Calculations on a surface Hf atom (bonded to 6 O, and to O of the adsorbate; 1.1 Å below the adsorbate-free surface's top heavy atom) beside intact adsorbed SiMe3(OMe) on HfO2(-111) (monoclinic, clean surface) (adsorbate coverage of 0.76 per nm²) with HSE06 ΔSCF on r2SCAN+rVV10 geometries (remark: its lab check passed, but had no case like this; less sure for a transition metal in a compound) yield a core-level Hf 4f7/2 binding-energy shift (relative to the substrate's own line) of 0.36 eV.